crystal	symmetry	system	theory	remark	result
HgSe2Te2Zn3	P3m1	uniaxial strain ε = +1.5% along [11-20]	SevenNet-0+D3(BJ) (machine-learned potential)	-	E_strain 0.614 meV per atom; σ (uniaxial, tension positive) 0.478 GPa
Ca2Pt5AuAl4	Cmmm	+1.5% uniaxial strain along [001]	CHGNet 0.3.0 (machine-learned potential)	-	E_strain 1.308 meV per atom; σ (uniaxial, tension positive) 1.423 GPa
Pb2SeTe	P4/nmm	+1.6% biaxial strain in the (001) plane	PBEsol	-	E_strain 6.445 meV per atom; average in-plane stress (σxx + σyy)/2 (tensile > 0) 1.988 GPa
AuGa6La	P4/mmm	ε_biax = -2% in the (100) plane	r2SCAN	doubtful	E_strain 6.814 meV per atom
Cl7RbSc2	Cmmm	ε_biax = -3% in the (001) plane	PET-OMat-S (machine-learned potential)	-	E_strain 14.68 meV per atom; average in-plane stress (σxx + σyy)/2 (tensile > 0) -3.111 GPa
lithium oxide	Fm-3m	ε_biax = -4.5% in the (110) plane	rigid-ion Morse (force field)	-	E_strain 24.68 meV per atom; average in-plane stress (σxx + σyy)/2 (tensile > 0) -11.10 GPa
Al3As2P	I-4m2	ε_biax = -1% in the (001) plane	GFN1-xTB (tight binding)	-	E_strain 1.219 meV per atom; average in-plane stress (σxx + σyy)/2 (tensile > 0) -0.921 GPa
BeSe2Zn	P3m1	uniaxial strain ε = -4.5% along [0001]	PET-MAD-S 1.6 (machine-learned potential)	-	E_strain 18.57 meV per atom; σ (uniaxial, tension positive) -6.606 GPa
CsF5RbSb	Amm2	ε_biax = -0.8% in the (100) plane	PBEsol	-	E_strain 0.199 meV per atom; average in-plane stress (σxx + σyy)/2 (tensile > 0) -0.199 GPa
In3NaP2Te2	P-4m2	ε_biax = -1% in the (001) plane	PBEsol	-	E_strain 1.154 meV per atom; average in-plane stress (σxx + σyy)/2 (tensile > 0) -0.605 GPa
AgZnPO4	I-4	-0.8% biaxial strain in the (001) plane	MS0	-	E_strain 0.473 meV per atom; average in-plane stress (σxx + σyy)/2 (tensile > 0) -0.500 GPa
ClILi2	I-42d	ε_biax = -3% in the (001) plane	LDA	-	E_strain 2.563 meV per atom; average in-plane stress (σxx + σyy)/2 (tensile > 0) -0.596 GPa
CdZn5S4Se2	P3m1	+3.38% shear strain between [11-20] and [1-100]	WC	-	E_strain 1.851 meV per atom; σ_shear 0.850 GPa
famatinite-type AsCu3Se4	-	[110]–[001] shear strain: +4.5%	HSE06	-	E_strain 5.294 meV per atom; σ_shear 1.740 GPa
RbK2ReO4	I-4	+1.6% biaxial strain in the (001) plane, other dimensions held	PBEsol	-	E_strain 3.022 meV per atom; average in-plane stress (σxx + σyy)/2 (tensile > 0) 1.496 GPa
Ti2Bi	I4/mmm	+1% biaxial strain in the (100) plane	PET-OMat-S (machine-learned potential)	-	E_strain 1.298 meV per atom; average in-plane stress (σxx + σyy)/2 (tensile > 0) 1.041 GPa
PtNi	R-3m	-0.5% biaxial strain in the (11-20) plane	MEAM (force field)	-	E_strain 0.696 meV per atom; average in-plane stress (σxx + σyy)/2 (tensile > 0) -1.694 GPa
BeZn3Se4	Pm	+1.6% biaxial strain in the (010) plane	PBEsol	-	E_strain 4.294 meV per atom; average in-plane stress (σxx + σyy)/2 (tensile > 0) 2.040 GPa
AlAs3GaIn2P	Cm	ε_biax = +1% in the (001) plane	r2SCAN	-	E_strain 1.848 meV per atom; average in-plane stress (σxx + σyy)/2 (tensile > 0) 1.180 GPa
CuPS3	P42/mnm	uniaxial ε_[001] = +3.6%, ε⊥ = 0	PBEsol	-	E_strain 7.194 meV per atom; σ (uniaxial, tension positive) 3.123 GPa
OTe3Zn4	P-43m	ε_biax = +1.5% in the (001) plane	optB88-vdW	-	E_strain 1.966 meV per atom; average in-plane stress (σxx + σyy)/2 (tensile > 0) 0.840 GPa
Cl3H4NPb	R3	[1-100]–[0001] shear strain: +2.25%	r2SCAN	-	E_strain 0.327 meV per atom; σ_shear 0.233 GPa
magnesium silicide	Fm-3m	ε_biax = +2% in the (110) plane	PBEsol	-	E_strain 6.631 meV per atom; average in-plane stress (σxx + σyy)/2 (tensile > 0) 2.420 GPa
CV2	P-3m1	uniaxial strain ε = -1.2% along [11-20]	PET-MAD-S 1.6 (machine-learned potential)	-	E_strain 2.238 meV per atom; σ (uniaxial, tension positive) -5.371 GPa